Computed values

Crystal, Symmetry, Case, Method, Remark, Result
the gas-phase reaction Si(nBu)(OMe)3 → SiH(OMe)3 + C4H8, -, C4H8: 1-butene, PBE0-D3(BJ), not checked against measurements, reaction enthalpy ΔHr at T = 298 K 139.2 kJ/mol; ΔS_rxn at 298 K and 1 bar 180 J/(mol K)
solid C9H27PSi3 (SMILES C[Si](C)(C)P([Si](C)(C)C)[Si](C)(C)C), -, "molecular crystal, space group P21/c, 4 formula units per primitive cell", r2SCAN-D4//rev-vdW-DF2, the same calculation in rev-vdW-DF2 missed its lab check on differences between like compounds, electronic sublimation energy (no vibrational corrections) 82.0 kJ/mol; sublimation enthalpy ΔH_sub at 298 K 78.5 kJ/mol; D4 dispersion correction to the static sublimation energy 60.2 kJ/mol
Ge–Si bond cleavage in Ge(GeH3)(SiH3)(OH)-SiH3 (a cluster model of SiGe) by OH⁻ in aqueous solution, -, "microsolvated by 3 extra waters, 1 mol/L etchant, associative route", LC-ωPBE-D3(BJ)/SMD//B3LYP-D4, this method missed its lab check; the change with temperature is unreliable; ωB97M-V's barriers for Ge and SiGe are far above those from measured etch rates, decadic logarithm of the Eyring–Polanyi rate per bond in s⁻¹ at 80 °C with etchant at 1 mol dm⁻³ -3.4
wurtzite CdS, P63mc, O on S's site, r2SCAN+rVV10 with HSE06 band edges, -, only stable charge state 0.00 e
β-Si3N4, -, "Fe_i diffusion, path: the lowest for long-range travel along one line, charge 0", hybrid DFT (HSE06), the supercell may bias an open shell's anisotropy; not checked against measurements, "lowest eigenvalue of the saddle-point elastic dipole tensor relative to the orientation-averaged ground state (positive for lattice expansion) 0.6 eV; intermediate principal component of the activation elastic dipole, saddle point minus orientation-averaged ground state (positive if it expands the crystal) 2.0 eV; maximum eigenvalue of the elastic dipole difference P_saddle − ⟨Pgs⟩, with ⟨ ⟩ the average over orientations (positive = expansive) 4.5 eV"
"AlN (wurtzite), Li content 8.33% and P content 8.33% of cation sites", -, "single-domain, fully relaxed Al40Li4P4N48 supercell, one special quasi-random structure", r2SCAN+rVV10, this method missed its lab check, "piezoelectric charge constant d33 5.9 pm/V; piezoelectric charge constant d31 -2.4 pm/V; piezoelectric charge constant d15 -2.5 pm/V; clamped-film piezoelectric coefficient d33,f along c 4.32 pm/V"
lone Ir atom adsorbed on Co(0001) with both in-plane lattice constants expanded by 3%, -, -, RPBE, not checked against measurements, hopping barrier along the easiest diffusion direction 0.153 eV
RP-type layered perovskite Sr2TiO4, -, "(001)-oriented film under 0% biaxial strain, space group I4/mmm, axes of the ideal Ruddlesden-Popper cell with a ≤ b", r2SCAN+rVV10, this method missed its lab check; r2SCAN+rVV10 missed a lab check of how strain shifts anatase's soft mode, a-axis soft-mode frequency 145 cm⁻¹; soft-mode frequency along the b axis 145 cm⁻¹; polar soft-mode frequency ωSM along c 221 cm⁻¹; soft-mode dielectric strength normalised to the sum over all polar phonons (E ∥ a) 0.76; ratio of the soft-mode dielectric strength to the ionic permittivity along b 0.76; soft-mode fraction of the ionic dielectric constant along c 0.30
bare MgO(100), -, "Cl atom (bonded to Mo, and to Mg of the surface) of intact adsorbed MoO2Cl2, coverage 0.71 per nm²", HSE06 ΔSCF on r2SCAN+rVV10 geometries, "its lab check passed, but had no case like this; a bond of the surface opens", chlorine 2p3/2 ionisation energy referred to the adsorbate-free surface's vacuum level after calibration against a single measured line 203.26 eV
single copper adatom on Mo(110) whose surface layer is a quarter Pt, -, -, transition-state theory on RPBE with r2SCAN+rVV10's prefactor, not checked against measurements; the added element's arrangement is assumed, hop frequency per pathway in the easiest direction at 25 °C 1.8e+06 s⁻¹; hop frequency per pathway in the easiest direction at 100 °C 3.2e+07 s⁻¹; hop frequency per pathway in the easiest direction at 250 °C 8.2e+08 s⁻¹; hop frequency per pathway in the easiest direction at 400 °C 5e+09 s⁻¹
diffusion of H along the Σ11 (113)[1-10] symmetric tilt GB in fcc Rh, -, -, DFT (r2SCAN), this method missed its lab check, excess energy of H on a substitutional site over the most favorable H configuration there 1.26 eV; relative stability of the H interstitial (energy above the lowest-energy H state there) 0.00 eV
Al(111) bearing 3.6 terrace F per nm², -, "etch step *AlF + *F → AlF2(g) (the Al is an adatom, and takes F from the terrace), in-plane supercell area: 1.10 nm2", r2SCAN+rVV10, not checked against measurements, "energy change of the surface reaction up to the adsorbed products, without desorption -0.51 eV"
α-SnO, P4/nmm, "magnesium interstitial (Mg_i), chemical potentials referenced to the elemental phases", hybrid DFT (HSE06), an unsure finite-size correction; a lower state may be missing; not checked against measurements, defect formation energy with EF halfway between the VBM and CBM 1.12 eV; most stable charge state with the Fermi level at midgap 2 e; formation energy E_f of the defect with charge +2 for a Fermi level at the top of the valence band 0.78 eV; formation energy E_f of the defect with charge +1 for a Fermi level at the top of the valence band 0.99 eV; formation energy E_f of the defect with charge 0 for a Fermi level at the top of the valence band 1.27 eV
gas-phase reaction Si(NMe2)(OiPr)3 → Si(NMe2)(OiPr)2 + OiPr, -, -, PBE0-D3(BJ), not checked against measurements, bond dissociation enthalpy at 298 K 492.8 kJ/mol; ΔS_rxn at 298 K and 1 bar 209 J/(mol K)
"nitrogen incorporated in place of oxygen in an amorphous oxide of In, Ga and Zn in the atomic ratio 2:2:1", -, "EF at the CB minimum, chemical potentials set to half the N2 and O2 energies, oxygen site previously 1.84 Å from Ga, 2.02 Å from Zn and 2.09 Å from In", DFT (r2SCAN), "a learned potential made the glass; not checked against measurements, and a related check on crystals missed; one site in one model", "defect formation energy, q = +1 5.37 eV; defect formation energy, q = -1 4.44 eV"
α-cristobalite SiO2(101) with 4.9 Q³ silanols/nm², -, "C atom (bonded to 3 C and Mg; one of 2 alike) of intact adsorbed Mg(EtCp)2, θ = 0.61 nm⁻²", HSE06 ΔSCF on r2SCAN+rVV10 geometries, "its lab check passed, but had no case like this", carbon 1s ionisation energy referred to the adsorbate-free surface's vacuum level after calibration against a single measured line 288.89 eV